We ran r²SCAN on amorphous Fe85B15 (remark: a learned potential made the glass) and found that its elastic modulus (E) is 145.922 GPa.

We ran r²SCAN on Cu5Si (P-62m) and found that its lowest plasmon energy is 15.98 eV and its bandwidth of hyperbolic dispersion is 0.00 eV.

When Ta on Hf's site in Ba3HfF10 (Cmcm) (in the growth that favours it most) is calculated with r²SCAN with HSE06 band edges, the E_form at the VBM (q = +1) is -6.06 eV, the E_form at the VBM (q = 0) is 0.04 eV and the E_form at the VBM (q = -1) is 8.50 eV.

We ran r²SCAN on 193Ir Mössbauer spectroscopy of orthorhombic Ba2RhIrSn4 (Amm2) and found that its quadrupolar splitting for Ir is -2.01 mm/s, its Vzz(Ir) is -11.4 ×10²¹ V/m² and its EFG asymmetry parameter η at the Ir site is 0.95.

We ran r²SCAN with HSE06 band edges on W on Ta's site in Li7TaO6 (R3) (in the growth that favours it most) and found that its E_form at the VBM (q = +1) is -3.13 eV, its E_form at the VBM (q = 0) is 0.89 eV, its E_form at the VBM (q = -1) is 5.76 eV and its E_form at the VBM (q = -2) is 11.69 eV.

We ran r²SCAN+rVV10 on trigonal Na2IrBr6 (P-31m) and found that its size of the spin moment per iridium atom with spin-orbit interaction included is 0.06 μB and its total spin moment (SOC included) is 0.10 μB per formula unit.

When the V(O)-V(O) associate in monoclinic Ga2O3 is calculated with HSE, the (2+/0) transition level above the valence band is 2.94 eV and the (2+/0) transition level below the conduction band is 1.26 eV.

When YAg on a SiGe(110) substrate is calculated with r²SCAN, the interface energy per unit area is -0.83 J/m^2.

When FeGe (C2/m) is calculated with r²SCAN + spin-orbit coupling, the magnetocrystalline anisotropy K is 0.025 MJ/m³ and the magneto-crystalline anisotropy energy E_MCA is 0.0044 meV per magnetic atom.

When the point defect Nb(Zr) in monoclinic Bi2PdZrO6 (C2) (at the defect's most favorable μ limit) is calculated with r²SCAN with HSE06 band edges (remark: further charges may be stable), the E_form at the VBM (q = +1) is -1.31 eV.

We ran r²SCAN+rVV10 shifted to the HSE06 gap on triclinic C22H20N4O6 (P-1) and found that its Vd is 11.

We ran r²SCAN on 197Au Mössbauer spectroscopy of hexagonal PdCu2Au3In3 (P-62m) and found that its quadrupolar splitting for Au is -0.17 mm/s.

When W on Ta's site in double perovskite Ba2ScTaO6 (Fm-3m) (in the growth that favours it most) is calculated with r²SCAN with HSE06 band edges (remark: further charges may be stable), the E_form at the VBM (q = +1) is -3.42 eV, the E_form at the VBM (q = 0) is 0.43 eV, the E_form at the VBM (q = -1) is 4.58 eV, the E_form at the VBM (q = -2) is 8.94 eV and the E_form at the VBM (q = -3) is 14.44 eV.

We ran r²SCAN on tetragonal Y4Mg3Fe (P4/mmm) and found that its DOS at the Fermi level is 0.90 per eV per atom and its unenhanced Sommerfeld coefficient γ is 17.04 mJ/(mol K²).

We ran r²SCAN on cubic Ba2PdInO6 (Fm-3m) and found that its magnon stiffness is 597 meV Å² and its exchange constant A is 1.7 pJ/m.

We ran r²SCAN+rVV10 on Hf5Te4(110) on a SiO2(100) (I-42d) substrate (remark: this method failed a lab check: work of separation) and found that its interface separation energy is 0.85 J/m^2.